At the ωB97X-D3(BJ) level, gaseous RuFCl2 (name: dichlorofluororuthenium) shows a zero-point energy correction of 0.110 eV.
According to ωB97X-D3(BJ), gaseous IrOBr4⁻ (triplet, anion of: tetrabromooxoiridium) has a zero-point energy correction of 0.170 eV, a lowest vibrational frequency in the harmonic approximation of 47 cm^-1 and an ω_max (harmonic) of 975 cm^-1.
According to ωB97X-D3(BJ), gaseous SeF6 (name: selenium hexafluoride) has a zero-point energy correction of 0.482 eV, a lowest vibrational frequency in the harmonic approximation of 264 cm^-1 and an ω_max (harmonic) of 797 cm^-1.
At the ωB97X-D3(BJ) level, gaseous CoCp2 (name: bis(cyclopentadienyl)cobalt) (remark: a ground state's spin is unsure) shows a zero-point energy correction of 4.588 eV.